DFT results

When MgIr2Al in P4/mmm is calculated with r2SCAN (remark: metallic, and in good metals electrons carry most of the heat), the B/G is 1.70, the longitudinal sound velocity is 5.33 km/s, the transverse sound velocity is 3.06 km/s, the average sound speed v_avg is 3.40 km/s, the Debye temperature is 421 K and the κ_L,min is 1.1 W/(m K).
We ran r2SCAN on YSiF₇ in #4 and found that its B/G is 1.65, its longitudinal sound velocity is 5.95 km/s, its transverse sound velocity is 3.44 km/s, its average sound speed v_avg is 3.82 km/s, its Debye temperature is 492 K and its κ_L,min is 1.3 W/(m K).
We ran r2SCAN on Hf2(PO4)2(SO4) in Cc and found that its B/G is 2.21, its longitudinal sound velocity is 5.50 km/s, its transverse sound velocity is 2.92 km/s, its average sound speed v_avg is 3.27 km/s, its Debye temperature is 393 K and its κ_L,min is 1.0 W/(m K).
When In₂CoMg in #63 is calculated with r2SCAN (remark: metallic, and in good metals electrons carry most of the heat), the B/G is 1.99, the longitudinal sound velocity is 4.04 km/s, the transverse sound velocity is 2.21 km/s, the average sound speed v_avg is 2.47 km/s, the Debye temperature is 275 K and the κ_L,min is 0.66 W/(m K).
We ran r2SCAN+rVV10 on C8H20AlNO in P-1 and found that its B/G is 1.94, its longitudinal sound velocity is 3.98 km/s, its transverse sound velocity is 2.20 km/s, its average sound speed v_avg is 2.45 km/s, its Debye temperature is 363 K and its κ_L,min is 1.2 W/(m K).
We ran r2SCAN on Zn₂₂Hf in #227 (remark: metallic, and in good metals electrons carry most of the heat) and found that its B/G is 1.85, its longitudinal sound velocity is 4.58 km/s, its transverse sound velocity is 2.57 km/s, its average sound speed v_avg is 2.86 km/s, its Debye temperature is 348 K and its κ_L,min is 0.91 W/(m K).
When ordered Sr₀.₂₅Ca₀.₇₅Al₂ in #160 is calculated with r2SCAN (remark: metallic, and in good metals electrons carry most of the heat), the B/G is 1.30, the longitudinal sound velocity is 6.61 km/s, the transverse sound velocity is 4.07 km/s, the average sound speed v_avg is 4.49 km/s, the Debye temperature is 479 K and the κ_L,min is 1.1 W/(m K).
When Ti₅Cr₂O₁₃ in #2 is calculated with r2SCAN+U, the B/G is 1.85, the longitudinal sound velocity is 8.96 km/s, the transverse sound velocity is 5.03 km/s, the average sound speed v_avg is 5.59 km/s, the Debye temperature is 764 K and the κ_L,min is 2.2 W/(m K).
When CuCaSi in #44 is calculated with r2SCAN (remark: metallic, and in good metals electrons carry most of the heat), the B/G is 1.49, the longitudinal sound velocity is 5.92 km/s, the transverse sound velocity is 3.53 km/s, the average sound speed v_avg is 3.90 km/s, the Debye temperature is 442 K and the κ_L,min is 1.0 W/(m K).
When Ni₂CoSc₈ in #12 is calculated with r2SCAN (remark: metallic, and in good metals electrons carry most of the heat), the B/G is 2.25, the longitudinal sound velocity is 5.29 km/s, the transverse sound velocity is 2.79 km/s, the average sound speed v_avg is 3.12 km/s, the Debye temperature is 346 K and the κ_L,min is 0.84 W/(m K).
When Cu₁₁Rh in #12 is calculated with r2SCAN (remark: metallic, and in good metals electrons carry most of the heat), the B/G is 3.12, the longitudinal sound velocity is 5.07 km/s, the transverse sound velocity is 2.40 km/s, the average sound speed v_avg is 2.70 km/s, the Debye temperature is 355 K and the κ_L,min is 1.1 W/(m K).
When Au₅Ca₄Si₂ in #10 is calculated with r2SCAN (remark: metallic, and in good metals electrons carry most of the heat), the B/G is 2.86, the longitudinal sound velocity is 3.35 km/s, the transverse sound velocity is 1.64 km/s, the average sound speed v_avg is 1.84 km/s, the Debye temperature is 194 K and the κ_L,min is 0.46 W/(m K).
We ran r2SCAN on Zn₂PdMg₃ in #65 (remark: metallic, and in good metals electrons carry most of the heat) and found that its B/G is 1.99, its longitudinal sound velocity is 4.81 km/s, its transverse sound velocity is 2.64 km/s, its average sound speed v_avg is 2.94 km/s, its Debye temperature is 343 K and its κ_L,min is 0.86 W/(m K).
When Sn₂CoSr in #63 is calculated with r2SCAN (remark: metallic, and in good metals electrons carry most of the heat), the B/G is 1.55, the longitudinal sound velocity is 3.81 km/s, the transverse sound velocity is 2.24 km/s, the average sound speed v_avg is 2.49 km/s, the Debye temperature is 258 K and the κ_L,min is 0.56 W/(m K).
We ran r2SCAN+U on CoLaF₅ in #15 and found that its B/G is 3.28, its longitudinal sound velocity is 5.19 km/s, its transverse sound velocity is 2.42 km/s, its average sound speed v_avg is 2.72 km/s, its Debye temperature is 319 K and its κ_L,min is 0.86 W/(m K).
When MnGeTeO₆ in #149 is calculated with r2SCAN+U, the B/G is 2.10, the longitudinal sound velocity is 6.32 km/s, the transverse sound velocity is 3.41 km/s, the average sound speed v_avg is 3.81 km/s, the Debye temperature is 504 K and the κ_L,min is 1.4 W/(m K).
When In₃MgSr₃ in #12 is calculated with r2SCAN (remark: metallic, and in good metals electrons carry most of the heat), the B/G is 2.10, the longitudinal sound velocity is 3.38 km/s, the transverse sound velocity is 1.83 km/s, the average sound speed v_avg is 2.04 km/s, the Debye temperature is 187 K and the κ_L,min is 0.37 W/(m K).
We ran r2SCAN on Ga₂AgPtSr in #129 (remark: metallic, and in good metals electrons carry most of the heat) and found that its B/G is 3.83, its longitudinal sound velocity is 3.63 km/s, its transverse sound velocity is 1.60 km/s, its average sound speed v_avg is 1.80 km/s, its Debye temperature is 195 K and its κ_L,min is 0.50 W/(m K).
We ran r2SCAN on Sc₂Sr₂O₅ in #123 and found that its B/G is 3.37, its longitudinal sound velocity is 6.23 km/s, its transverse sound velocity is 2.87 km/s, its average sound speed v_avg is 3.24 km/s, its Debye temperature is 396 K and its κ_L,min is 1.1 W/(m K).
When FeGaF6 in R-3 is calculated with r2SCAN+U, the B/G is 0.78, the longitudinal sound velocity is 4.74 km/s, the transverse sound velocity is 3.26 km/s, the average sound speed v_avg is 3.55 km/s, the Debye temperature is 461 K and the κ_L,min is 1.2 W/(m K).
When SrGeN₂ in #122 is calculated with r2SCAN, the B/G is 1.95, the longitudinal sound velocity is 6.11 km/s, the transverse sound velocity is 3.37 km/s, the average sound speed v_avg is 3.76 km/s, the Debye temperature is 460 K and the κ_L,min is 1.2 W/(m K).
When AgTe₂S in #8 is calculated with r2SCAN+rVV10 (remark: metallic, and in good metals electrons carry most of the heat), the B/G is 2.85, the longitudinal sound velocity is 2.98 km/s, the transverse sound velocity is 1.46 km/s, the average sound speed v_avg is 1.64 km/s, the Debye temperature is 165 K and the κ_L,min is 0.37 W/(m K).
When Ca3Ni7Ga2 in R-3m is calculated with r2SCAN (remark: metallic, and in good metals electrons carry most of the heat), the B/G is 2.03, the longitudinal sound velocity is 5.28 km/s, the transverse sound velocity is 2.88 km/s, the average sound speed v_avg is 3.21 km/s, the Debye temperature is 387 K and the κ_L,min is 1.0 W/(m K).
When Co₂Dy₅B₆ in #166 is calculated with r2SCAN (remark: metallic, and in good metals electrons carry most of the heat), the B/G is 1.37, the longitudinal sound velocity is 4.94 km/s, the transverse sound velocity is 3.01 km/s, the average sound speed v_avg is 3.32 km/s, the Debye temperature is 402 K and the κ_L,min is 1.0 W/(m K).
We ran r2SCAN on Zn₃NiTi₄ in #123 (remark: metallic, and in good metals electrons carry most of the heat) and found that its B/G is 2.56, its longitudinal sound velocity is 5.55 km/s, its transverse sound velocity is 2.81 km/s, its average sound speed v_avg is 3.15 km/s, its Debye temperature is 381 K and its κ_L,min is 1.0 W/(m K).
We ran r2SCAN on LaCa₄S₅ in #139 (remark: metallic, and in good metals electrons carry most of the heat) and found that its B/G is 1.52, its longitudinal sound velocity is 6.20 km/s, its transverse sound velocity is 3.67 km/s, its average sound speed v_avg is 4.07 km/s, its Debye temperature is 421 K and its κ_L,min is 0.91 W/(m K).
When SrCaCr(PO4)2 in P-1 is calculated with r2SCAN+U, the B/G is 2.43, the longitudinal sound velocity is 5.67 km/s, the transverse sound velocity is 2.92 km/s, the average sound speed v_avg is 3.27 km/s, the Debye temperature is 418 K and the κ_L,min is 1.2 W/(m K).
We ran r2SCAN on Al₃Au₂NiZr₂Sc in #38 (remark: metallic, and in good metals electrons carry most of the heat) and found that its B/G is 2.34, its longitudinal sound velocity is 5.17 km/s, its transverse sound velocity is 2.70 km/s, its average sound speed v_avg is 3.02 km/s, its Debye temperature is 345 K and its κ_L,min is 0.87 W/(m K).
We ran r2SCAN on B2 InTm (remark: metallic, and in good metals electrons carry most of the heat) and found that its B/G is 2.84, its longitudinal sound velocity is 3.17 km/s, its transverse sound velocity is 1.55 km/s, its average sound speed v_avg is 1.75 km/s, its Debye temperature is 177 K and its κ_L,min is 0.41 W/(m K).
When Sn₄Ca₄Sr₃ in #71 is calculated with r2SCAN, the B/G is 1.67, the longitudinal sound velocity is 3.84 km/s, the transverse sound velocity is 2.21 km/s, the average sound speed v_avg is 2.46 km/s, the Debye temperature is 224 K and the κ_L,min is 0.43 W/(m K).
When RuFeSr₄O₈ in #65 is calculated with r2SCAN+U, the B/G is 1.82, the longitudinal sound velocity is 6.43 km/s, the transverse sound velocity is 3.62 km/s, the average sound speed v_avg is 4.03 km/s, the Debye temperature is 500 K and the κ_L,min is 1.3 W/(m K).
We ran r2SCAN on Al₅Mn₂Zr in #139 (remark: metallic, and in good metals electrons carry most of the heat) and found that its B/G is 1.08, its longitudinal sound velocity is 7.01 km/s, its transverse sound velocity is 4.51 km/s, its average sound speed v_avg is 4.96 km/s, its Debye temperature is 594 K and its κ_L,min is 1.4 W/(m K).